According to LAK on r2SCAN geometries, an O atom (bonded to 4 In; to 3 In and 1 Ga without the defect; 2.97 Å from the defect) at interstitial H (charge -1; as H on metal; nearest metals In at 1.7 Å, Zn at 2.7 Å, In at 2.7 Å, Zn at 3.9 Å and Ga at 3.9 Å) in low-density a-InGaZnO4 model with ρ = 5.53 g·cm⁻³ (remark: such values missed their lab check; a learned potential made the glass; usually not the lowest form at this charge; includes a lasting rearrangement of the glass) has a C_Q (e²qQ/h) of ¹⁷O of -3.28 MHz.